Within HSE06, N2Sc4Te3 (space group Pnma, no. 62) (uniaxially strained by +1.5% along [100]) is found to have a calculated electronic band gap of 1.7 eV.
Within PBEsol, ordered AlAs0.8Sb0.2 (space group I-4, no. 82) is found to have a Debye temperature from elastic wave velocities of 355.3 K.
Within HSE06, cubic CaO3Si perovskite (space group Pm-3m, no. 221) is found to have a calculated smallest direct gap of 6.982 eV.
In2MnO6Sn (space group R3, no. 146) was studied in r²SCAN, where its mean atomic volume equals 12 Å³/atom.
Within HSE06+D3, Cl2FLa (space group R3m, no. 160) (under an applied pressure of 2 GPa) (remark: doubtful: two programs disagree under rev-vdW-DF2) is found to have a calculated electronic band gap of 5.7 eV.
Ge2IrNi (space group P2_1/m, no. 11) was studied in r²SCAN, where its enthalpy of formation equals -0.2 eV/atom.
Within LAK, Ca3Hf2S7 (space group I4/mmm, no. 139) is found to have a hole effective mass (harmonic mean over directions) of 0.699 m0.
Within r²SCAN+rVV10, STi (space group P-6m2, no. 187) (+1.6% isotropic strain within the (11-20) plane) is found to have an electronic density of states near the Fermi level (within about 0.2 eV) of 0.158 states/eV per atom and an average electron speed at the Fermi level of 2.338 10⁵ m/s.
Within r²SCAN, CsTe4TlY2 (space group P-6m2, no. 187) (+2.4% isotropic strain within the (0001) plane) is found to have an electron band mass of 0.58 m0.
Mg4NiO5 (space group C2/m, no. 12) (↑↑↓) was studied in DD-RSH-CAM, where its calculated electronic band gap equals 7.4 eV.
S2Sb2Te (space group I4/mmm, no. 139) was studied in PBEsol, where its electronic density of states near the Fermi level (within about 0.2 eV) equals 0.246 states/eV per atom.
Cu4La3Si4 (space group I-43m, no. 217) was studied in r²SCAN (remark: doubtful: this method may have relaxed the cell to another structure than the given one), where its mean atomic volume equals 20 Å³/atom.